{"formula": "Li2ZnBr4", "sg": "P-42m", "xc": "SG4", "static εr": 5.3}
{"formula": "Sr2WMoO8", "sg": "I-4", "xc": "PBEsol", "static εr": 9.7}
{"formula": "Ca2NI", "sg": "P6_3/mmc", "case": "+3% biaxial strain in the (10-10) plane, other dimensions held", "xc": "r²SCAN+D3(BJ)-ATM", "static εr": 15.3}
{"formula": "BiSeO", "sg": "I4/mmm", "xc": "PBEsol", "remark": "doubtful", "static εr": 54.1}
{"formula": "BeTe", "sg": "P4_2/mnm", "case": "-2% uniaxial strain along [110]", "xc": "r2SCAN", "static εr": 7.9}
{"formula": "CsSnF2Br", "sg": "Cm", "xc": "PBEsol", "static εr": 13.1}
{"formula": "BeZnSi2As4", "sg": "I-4", "xc": "PBEsol", "remark": "doubtful", "static εr": 13.1}
{"formula": "Ba2Mg2SeS3", "sg": "Pmm2", "case": "+2% uniaxial strain along [001], other dimensions held", "xc": "PBEsol", "static εr": 14.6}
{"formula": "IrSbP", "sg": "P2_1/c", "case": "+3% biaxial strain in the (001) plane, other dimensions held", "xc": "r2SCAN", "remark": "doubtful", "static εr": 27.2}
{"formula": "SrAl2S4", "sg": "I422", "xc": "SG4", "static εr": 9.4}
{"formula": "YSc2In2N5", "sg": "Cm", "xc": "PBEsol", "static εr": 50.6}
{"formula": "Ca2PtO4", "sg": "Cmmm", "xc": "PBEsol", "static εr": 10.2}